Calculations on a (100) slab of BiLaO3 (Pnma) (d_slab = 12.9 Å) with DFT (r2SCAN) yield an average nearest-neighbour interatomic distance of 2.172 angstrom, a z_max − z_min of the slab's atomic positions of 11.53 angstrom and a separation of the closest pair of atoms of 2.094 angstrom.

With DFT (r2SCAN), we obtain for a (11-20) slab of Al3CuIr2Ru2 (R-3m) (d_slab = 6.3 Å) a near-Fermi-level density of states (DOS, window half-width ≈ 0.2 eV) of 0.960 states/eV per atom.

With MS1, we obtain for the point defect Ga_{Sn} in SnMnNa2Se4 (I-4) (on 1 of 4 sublattice sites) (remark: doubtful: it includes the strain energy of another functional's geometry) an energy of substitution of 0.45 eV.

Calculations on a (11-20) film of SrAu2AgAl2 (about 9 Å thick, with Li for the outermost Ag) with DFT (r2SCAN) yield a theoretical band gap of 0.00 eV.

With OFR2, we obtain for the point defect Fe_{Pd} in MoSi2-type PdTi2 (I4/mmm) (on 1 of 9 sublattice sites) a near-Fermi-level density of states (DOS, window half-width ≈ 0.4 eV) of 0.767 states/eV per atom.

With vdW-DF2, we obtain for a (110) slab of GaAgOS (P21/c) (d_slab = 9.2 Å) a conduction band minimum below the vacuum level of 4.49 eV.

With DFT-PBEsol, we obtain for the point defect Na_{Sr} (8-fold site) in β-Sr2SiO4 (P21/c) (on 1 of 8 sublattice sites) a net magnetic moment of the simulation cell (spin only) of 0.998 μ_B and a highest spin magnetic moment among all atomic sites of 0.335 μ_B.

With DFT (r2SCAN), we obtain for Ag substituting for Pd (site 3 of 5) in Pd12Au3Bi (P4/mmm) (1 in 24) a lattice constant a of 4.022 angstrom, a lattice parameter c of 15.83 angstrom, an average nearest-neighbor distance at the 12-coordinate dopant site of 2.834 angstrom and an atomic volume change ΔΩ/Ω0 of 0.422 %.